[r2SCAN+rVV10] OH-terminated amorphous SiO2 (4.1 OH nm⁻²), band of the O-H stretch of hydrogen-bonded OH bonded to Si (the higher in wavenumber of 2 such; one mode per cell) at the reacting site before the step O-H* + SiMe3(OEt) → O-SiMe2(OEt)* + CH4, cell area 1.5 nm² (remark: such values missed their lab check in r2SCAN+rVV10; one small patch, and a learned potential made the glass): vibrational frequency in the harmonic approximation = 3604 cm⁻¹, harmonic frequency of the deuterated isotopologue (D replacing H) = 2624 cm⁻¹
[rev-vdW-DF2] TiN(111) with a full layer of NH in place of the next N layer, band of the bend of NH bonded to three Ti (the 3rd highest in wavenumber of 3 such; 11 modes per cell), cell area 0.9 nm² (remark: such values missed their lab check in r2SCAN+rVV10; an idealized termination): intensity-weighted harmonic frequency ΣI_iω_i/ΣI_i = 506 cm⁻¹
[r2SCAN+rVV10] hydroxylated monoclinic HfO2(-111) with terminal and bridging OH densities of 2.3 and 2.3 nm⁻² respectively, band of the bend of OH bonded to two Hf (one mode per cell) at the reacting site after the step O-MoF5* + H2O → O-MoF4(OH)* + HF (earlier: MoF6 binds at O-H and loses F as HF), cell area 1.3 nm² (remark: such values missed their lab check in r2SCAN+rVV10; other bonds also changed, which the equation doesn't show; the product may have lower forms): vibrational frequency in the harmonic approximation = 748 cm⁻¹
[PBEsol at r2SCAN's lattice] zincblende SiGe, B_Ge-Va_Si, an ordered alloy, charge +1, C3v symmetry, local vibrational mode: the 3rd highest of 4, in a phonon gap (remark: its lab check passed, but had no case like this): harmonic vibrational frequency (64-site supercell, single k-point) = 271 cm⁻¹
[rev-vdW-DF2] pristine Mo(110), band of the symmetric C-H stretch of CH3 bonded to three Mo (one mode per cell) at the reacting site before the step Me* + H* → CH4 (earlier: CH4 dissociates at a bond to H), cell area 1.1 nm² (remark: such values missed their lab check in r2SCAN+rVV10): vibrational frequency in the harmonic approximation = 2661 cm⁻¹
[r2SCAN+rVV10] bare Ir(111), band of the symmetric C-H stretch of CH3 bonded to Al (one mode per cell) at the reacting site before the step Cl* + AlMe2* → AlMe2Cl (earlier: AlMe2Cl monomer dissociates at its bond to Cl), 1.0 nm² cell (remark: such values missed their lab check in r2SCAN+rVV10): vibrational frequency in the harmonic approximation = 3006 cm⁻¹, anharmonic wavenumber ν̃_anh (Morse approximation) = 2879 cm⁻¹, harmonic frequency of the deuterated isotopologue (D replacing H) = 2156 cm⁻¹
[r2SCAN+rVV10] β-Si3N4(0001) with 6.0 NH2 and 6.0 NH per nm², band of the antisymmetric N-H stretch of weakly hydrogen-bonded NH2 bonded to Si (one mode per cell) at the reacting site after the step N-H* + Hf(NEtMe)4 → N-Hf(NEtMe)3* + HNEtMe, 1.5 nm² cell (remark: such values missed their lab check in r2SCAN+rVV10; the product may have lower forms): vibrational frequency in the harmonic approximation = 3595 cm⁻¹, harmonic frequency of the deuterated isotopologue (D replacing H) = 2650 cm⁻¹
[DFT (PBEsol)] OH-terminated α-Al2O3(0001) with 15.3 bridging OH nm⁻², band of the antisymmetric C-H stretch of CH3 bonded to Si (the lower in wavenumber of 2 such; 2 modes per cell) at the reacting site after the step O-H* + O-SiMe2(NMe2)* → (O)2SiMe2* + HNMe2 (earlier: SiMe2(NMe2)2 binds at O-H and loses NMe2 as HNMe2), cell area 1.4 nm² (remark: such values missed their lab check in r2SCAN+rVV10; the product may have lower forms): intensity-weighted harmonic frequency ΣI_iω_i/ΣI_i = 3023 cm⁻¹
[r2SCAN+rVV10] OH-terminated amorphous InGaZnO4 (6.9 OH nm⁻²), band of the O-H stretch of weakly hydrogen-bonded OH bonded to Ga and In (one mode per cell) at the reacting site after the step O-H* + SiH3(NiPr2) → O-SiH3* + HNiPr2, cell area 1.2 nm² (remark: such values missed their lab check in r2SCAN+rVV10; one small patch, and a learned potential made the glass; the product may have lower forms): vibrational frequency in the harmonic approximation = 3673 cm⁻¹, harmonic frequency of the deuterated isotopologue (D replacing H) = 2674 cm⁻¹
[r2SCAN+rVV10] bare GaN(10-10), band of the Ga-N stretch of N bonded to two C and Ga (mixed with the antisymmetric Ga-N stretch of N bonded to three Ga and Si; one mode per cell) at the reacting site after the step SiMe3(NMe2) → SiMe3* + NMe2*, 1.0 nm² cell (remark: the product may have lower forms): vibrational frequency in the harmonic approximation = 549 cm⁻¹, harmonic frequency of the deuterated isotopologue (D replacing H) = 495 cm⁻¹
[DFT (r2SCAN)] diamond-cubic Ge (Fd-3m), Al on Ge's site next to N on Ge's site, at the measured lattice, charge 0, C3v symmetry, local vibrational mode: the highest of 4, shared by the defect's N and Al: vibrational frequency in the harmonic approximation = 499 cm⁻¹, harmonic vibrational frequency (64-site supercell, single k-point) = 507 cm⁻¹, harmonic vibrational frequency with the defect's ¹⁴N replaced by ¹⁵N = 485 cm⁻¹
[rev-vdW-DF2] hydroxylated hexagonal La2O3(0001) at a coverage of 10.0 OH per nm², band of the O-H stretch of weakly hydrogen-bonded OH bonded to three La (the higher in wavenumber of 2 such; one mode per cell) at the reacting site before the step O-HfCl3* + H2O → O-HfCl2(OH)* + HCl (earlier: HfCl4 binds at O-H and loses Cl as HCl), cell area 1.2 nm² (remark: such values missed their lab check in r2SCAN+rVV10; one of several forms of this termination): vibrational frequency in the harmonic approximation = 3605 cm⁻¹
[HSE06 at r2SCAN's lattice] carbon (Fd-3m, cubic), B_C-C_i, charge 0, C1 but nearly Cs symmetry, local vibrational mode: the highest of 2, mainly a stretch of C-C: vibrational frequency in the harmonic approximation = 2118 cm⁻¹
[DFT (r2SCAN)] wurtzite aluminum nitride (P6_3mc, hexagonal), Sc_Al-N_i, charge -1, Cs symmetry, local vibrational mode: the highest of 2: vibrational frequency in the harmonic approximation = 1136 cm⁻¹, harmonic vibrational frequency with the defect's ¹⁴N replaced by ¹⁵N = 1119 cm⁻¹, harmonic vibrational wavenumber after ¹⁴N → ¹⁵N isotopic substitution of one N atom 1.48 Å from the defect's N = 1119 cm⁻¹
[DFT (r2SCAN)] 2H-tungsten diselenide (P6_3/mmc, hexagonal), O_Se-Va_W, 2H polytype, at the measured lattice, charge -1, Cs symmetry, local vibrational mode: the 3rd highest of 4 (remark: the ground state's spin is unsure; may lie within the host's longitudinal optical band): vibrational frequency in the harmonic approximation = 317 cm⁻¹
[DFT (PBEsol)] otherwise H-covered Si(110), band of the Ge-Si stretch of SiH2 bonded to C and Ge (one mode per cell) at the reacting site after the step SiH3CH3(g) → SiH2CH3* + H* (at two bonded surface atoms (bare Ge and bare Ge)), 1.3 nm² cell (remark: the product may have lower forms; less sure, as it couples to atoms that were held): vibrational frequency in the harmonic approximation = 329 cm⁻¹
[DFT (PBEsol)] otherwise H-covered 4H-SiC(11-20), band of the bend of SiH bonded to three C (mixed with the Si-C stretch of C bonded to four Si; the highest in wavenumber of 3 such; one mode per cell) at the reacting site after the step SiH4(g) → SiH3* + H* (at two bonded surface atoms (bare Si and bare C)), 1.1 nm² cell (remark: the product may have lower forms): vibrational frequency in the harmonic approximation = 867 cm⁻¹
[DFT (PBEsol)] pristine Ru(0001), band of the antisymmetric W-F stretch of F bonded to Ru and W (the lower in wavenumber of 2 such; one mode per cell) at the reacting site before the step WF5* → WF4* + F* (earlier: WF6 dissociates at its bond to F), cell area 1.0 nm² (remark: such values missed their lab check in r2SCAN+rVV10): vibrational frequency in the harmonic approximation = 402 cm⁻¹
[RPBE] 2H-MoS2 (P63/mmc), N on S's site next to W on Mo's site, 2H polytype, at the measured lattice, charge 0, Cs symmetry, local vibrational mode: the 2nd highest of 3: vibrational frequency in the harmonic approximation = 559 cm⁻¹
[HSE06 at r2SCAN's lattice] HfZrO4 (Pc), La on Zr's site next to Si on Hf's site, polar orthorhombic phase, Hf and Zr in alternate (001) planes, charge -1, C1 symmetry, local vibrational mode: the highest of 3, mainly a stretch of O-Si (remark: its lab check passed, but had no case like this): vibrational frequency in the harmonic approximation = 868 cm⁻¹
[RPBE at r2SCAN's lattice] rutile titanium dioxide (P4_2/mnm, tetragonal), Al_Ti-H_i, charge 0, C1 symmetry, local vibrational mode: the highest of 2, mainly a stretch of O-H (remark: the perfect host has unstable modes in r2SCAN): vibrational frequency in the harmonic approximation = 3469 cm⁻¹
[DFT (PBEsol)] pristine Rh(111), band of the bend of CH bonded to two C and Ru (the 5th highest in wavenumber of 6 such; 2 modes per cell) at the reacting site after the step RuCp2 → Ru(C5H5)* + C5H5*, cell area 1.0 nm² (remark: such values missed their lab check in r2SCAN+rVV10; the product may have lower forms): intensity-weighted harmonic frequency ΣI_iω_i/ΣI_i = 852 cm⁻¹